wurtzite-type GaN with magnesium substituted on 8.33% and silicon on 8.33% of the cation sites, biaxially strained (0%) (0001) film, single Ga40Mg4Si4N48 SQS, coherent polarization reversal through the layered hexagonal phase by r2SCAN+rVV10 -> average relative displacement of anions and cations on polarization reversal 1.268 Å, effective charge per anion over the polarization reversal path -2.98 e
wurtzite-type AlN with zinc substituted on 8.33% and hafnium on 8.33% of the cation sites, biaxially strained (+3%) (0001) film, single Al40Zn4Hf4N48 SQS, coherent polarization reversal through the layered hexagonal phase by r2SCAN+rVV10 -> average relative displacement of anions and cations on polarization reversal 1.009 Å, effective charge per anion over the polarization reversal path -3.05 e
wurtzite-type GaN with calcium substituted on 16.7% and zirconium on 16.7% of the cation sites, biaxially strained (0%) (0001) film, single Ga32Ca8Zr8N48 SQS, coherent polarization reversal through the layered hexagonal phase by r2SCAN+rVV10 -> average relative displacement of anions and cations on polarization reversal 1.198 Å, effective charge per anion over the polarization reversal path -3.04 e
Sc- and V-codoped o-HfO2 (Pca2₁), Sc at 3.12% and V at 3.12% of the cation sublattice, stress-free, single Hf30ScVO64 special quasirandom structure, collective polarization reversal through the nonpolar tetragonal intermediate by r2SCAN+rVV10 -> average relative displacement of anions and cations on polarization reversal 0.538 Å, effective charge per anion over the polarization reversal path -1.93 e
polar orthorhombic (Pca21) ZrO2 with Ga on 6.25% of the cation sites and compensating vacancies on 1.56% of the O sites, (001) film at +3% biaxial strain, one quasi-random Zr30Ga2O63 cell, uniform polarization reversal with oxygen crossing the cation planes, through Pbcm by r2SCAN+rVV10 (remark: the polar phase is strongly distorted) -> average relative displacement of anions and cations on polarization reversal 0.829 Å, effective charge per anion over the polarization reversal path -2.08 e
La- and Ta-codoped o-ZrO2 (Pca2₁), La at 6.25% and Ta at 6.25% of the cation sublattice, ε = 0% (biaxial), (001) film, Zr28La2Ta2O64 SQS supercell, uniform P reversal, oxygen moving across the cation planes via a Pbcm structure by r2SCAN+rVV10 -> average relative displacement of anions and cations on polarization reversal 0.722 Å, effective charge per anion over the polarization reversal path -2.02 e
wurtzite-type AlN with calcium substituted on 8.33% and hafnium on 8.33% of the cation sites, biaxially strained (0%) (0001) film, single Al40Ca4Hf4N48 SQS, coherent polarization reversal through the layered hexagonal phase by r2SCAN+rVV10 -> average relative displacement of anions and cations on polarization reversal 1.144 Å, effective charge per anion over the polarization reversal path -3.00 e
Pca21-phase HfO2 with calcium on 3.12% of its cation sites, 1.56% of its O sites vacant to compensate and a further 3.12% vacant without compensation, fully relaxed at zero stress, one Hf31CaO61 special quasirandom structure, uniform switching path that exchanges the polar and spacer layers by r2SCAN+rVV10 -> average relative displacement of anions and cations on polarization reversal 0.546 Å, effective charge per anion over the polarization reversal path -2.01 e
HfO2 (polar orthorhombic Pca2₁) doped with Sc on 6.25% of the cation sublattice and charge-balanced by vacancies on 1.56% of O sites, ε = +1% (biaxial), (111) film, Hf30Sc2O63 SQS supercell, uniform P reversal, oxygen moving across the cation planes via a Pbcm structure by r2SCAN+rVV10 -> average relative displacement of anions and cations on polarization reversal 0.720 Å, effective charge per anion over the polarization reversal path -2.03 e
polar orthorhombic (Pca21) Hf0.5Zr0.5O2 with Sn on 6.25% of the cation sites, (001) film at 0% biaxial strain, one quasi-random Hf15Zr15Sn2O64 cell, uniform polarization reversal with the polar and spacer layers swapping roles by r2SCAN+rVV10 -> average relative displacement of anions and cations on polarization reversal 0.560 Å, effective charge per anion over the polarization reversal path -1.95 e
wurtzite-type AlN with zinc substituted on 16.7% and zirconium on 16.7% of the cation sites, biaxially strained (+3%) (0001) film, single Al32Zn8Zr8N48 SQS, coherent polarization reversal through the layered hexagonal phase by r2SCAN+rVV10 -> average relative displacement of anions and cations on polarization reversal 0.971 Å, effective charge per anion over the polarization reversal path -3.06 e
orthorhombic Pca2_1 Hf0.5Zr0.5O2 with La and Gd on 3.12% and 3.12% of the cation sites and compensating V_O on 1.56% of the O sites, fully relaxed at zero stress, one Hf15Zr15LaGdO63 special quasirandom structure, uniform switching path that exchanges the polar and spacer layers by r2SCAN+rVV10 -> average relative displacement of anions and cations on polarization reversal 0.529 Å, effective charge per anion over the polarization reversal path -1.95 e
wurtzite-type AlN with magnesium substituted on 16.7% and hafnium on 16.7% of the cation sites, biaxially strained (-1%) (0001) film, single Al32Mg8Hf8N48 SQS, coherent polarization reversal through the layered hexagonal phase by r2SCAN+rVV10 -> average relative displacement of anions and cations on polarization reversal 1.164 Å, effective charge per anion over the polarization reversal path -2.97 e
polar orthorhombic (Pca21) HfO2 with Sr on 3.12% of the cation sites, compensating vacancies on 1.56% of the O sites and uncompensated vacancies on 1.56% of the O sites, stress-free, one quasi-random Hf31SrO62 cell, uniform polarization reversal through the tetragonal structure by r2SCAN+rVV10 (remark: the tetragonal structure is distorted) -> average relative displacement of anions and cations on polarization reversal 0.543 Å, effective charge per anion over the polarization reversal path -1.94 e
polar orthorhombic (Pca21) ZrO2 with Nd on 6.25% of the cation sites and compensating vacancies on 1.56% of the O sites, (001) film at -2% biaxial strain, one quasi-random Zr30Nd2O63 cell, uniform polarization reversal with oxygen crossing the cation planes, through Pbcm by r2SCAN+rVV10 -> average relative displacement of anions and cations on polarization reversal 0.694 Å, effective charge per anion over the polarization reversal path -1.97 e
Hf0.25Zr0.75O2 (polar orthorhombic Pca2₁) doped with Sr on 3.12% of the cation sublattice and charge-balanced by vacancies on 1.56% of O sites, stress-free, single Zr24Hf7SrO63 special quasirandom structure, collective polarization reversal through the nonpolar tetragonal intermediate by r2SCAN+rVV10 -> average relative displacement of anions and cations on polarization reversal 0.528 Å, effective charge per anion over the polarization reversal path -1.97 e